Simulation summary

At the hybrid DFT (HSE06) level, double perovskite Sr₂AlTaO₆ shows an E_f of -3.17 eV/atom. According to r2SCAN+rVV10, a (101) slab of MgBe₂Te₃ in Cc has a surface energy per unit area of 0.48 J/m2.